First-principles data

DFT-HSE06 run on MoGeSi (F222) finished: computed bandgap = 0.0 eV
DD-r2SCANH run on scheelite-type WBaO4 (I4_1/a) finished: computed bandgap = 7.9 eV
DFT-PBEsol run on hexagonal Pd2Ge (P-62m), +3% biaxial strain in the (0001) plane finished: computed bandgap = 0.0 eV
DFT (LDA) run on CuNa4RbO2Se (P4/mmm) finished: computed bandgap = 1.5 eV
MN15-L run on SnZnBeSiAs4 (I-4) finished: computed bandgap = 1.1 eV
DFT-HSE06 run on PtPdH6 (R-3), biaxial ε∥ = -0.8%, (10-10) plane finished: computed bandgap = 0.0 eV
DFT-HSE06 run on CsRbCa2AsSb (P4mm) finished: computed bandgap = 2.1 eV
HISS run on ordered PbGe0.5Sn0.5 (R-3m) finished: computed bandgap = 0.0 eV
DD-r2SCANH run on Na2CsSbSe3S (Cm) finished: computed bandgap = 3.7 eV
PBEsol+DMFT run on W3V2CN4 (P3m1) finished: computed bandgap = 0.0 eV
HISS run on TaW3 (R-3m) finished: computed bandgap = 0.0 eV
DFT-HSE06 run on Sc2HgSe2Te2 (C2) finished: computed bandgap = 1.8 eV
optB88-vdW run on 1T-SiTe2 finished: computed bandgap = 0.0 eV
vdW-DF run on ordered Hf0.5Zr0.5Ni2 (F-43m) finished: computed bandgap = 0.0 eV
DFT-PBEsol run on ZnCrNb2 (P4/mmm), lattice parameters set to Nb2MoZn values finished: computed bandgap = 0.0 eV
DFT-r2SCAN run on Nb5TaZr2O12 (P1) finished: computed bandgap = 1.2 eV